DFT results

When Fe₆GaZn₂ (space group #12) is calculated with r2SCAN, the μ0M is 1.58 T and the P(EF) is -36 %.